Calculated properties

[r2SCAN+rVV10] MgPd3P [No. 11], (010) surface plane, 3.9 Å film: work function = 4.49 eV
[PET-OMAD-S (machine-learned potential)] BiGaSe3 [No. 11], (010) surface plane, 15.6 Å film (remark: doubtful: the cells may differ in a second way, such as a distortion that only some of them made, so their differences needn't come from the stated change): surface energy = 0.17 J/m²
[TASK] Sb3AsS6, Te substituting for S (site 4 of 6) in a sheet, 1 in 18: ionization energy = 5.42 eV
[HSE06] CoTi2S4 [No. 12], (100) surface plane, 5.5 Å film (remark: doubtful: it includes the strain energy of another functional's geometry): surface energy = 2.23 J/m²